Simulation summary

| formula | functional | valence offset (film less substrate) [eV] | conduction offset (film less substrate) [eV] |
|---|---|---|---|
| film of CaMg2Sb2(0001) [P-3m1] on SrTiO3(100) [Pm-3m] | r²SCAN+rVV10 with HSE06 band edges | 3.37 | 1.21 |
| Fm-3m SrCl2(110) on Pm-3m BaSnO3(110), fit 4 | r²SCAN+rVV10 with HSE06 band edges | -0.357 | 3.71 |
| film of NaYS2(10-14) [R-3m] on Ge(100) [Fd-3m] | r²SCAN+rVV10 with HSE06 band edges | -2.63 | -0.116 |
| I41/a NbO2(100) on I-42d CdSnAs2(101) | r²SCAN+rVV10 with HSE06 band edges | -0.428 | 0.898 |
| Cmcm SnSe(010) on F-43m InP(100) | r²SCAN+rVV10 with HSE06 band edges | 0.463 | -0.429 |
| I41/a HfGeO4(001) on P63mc AlN(10-10) | r²SCAN+rVV10 with HSE06 band edges | -1.89 | -1.29 |
| film of TiO2(112) [I4_1/amd] on HfZrO4(001) [P-1] [baddeleyite (001)] | r²SCAN+rVV10 with HSE06 band edges | 0.0308 | -1.74 |
| film of ZnAl2Se4(100) [I-4] on TiP2S6(100) [Fdd2] | r²SCAN+rVV10 with HSE06 band edges | 0.127 | 1.03 |